AlB₂BaGaO₇ [R3], uniaxial strain ε = -1.2% along [112̄0]
functional: rMGGAC
calculated energy band gap: 5.34 eV

Co-Pt-Ni compound CoPt₄Ni [P4/mmm]
functional: DFT-HSE06
calculated energy band gap: 0.00 eV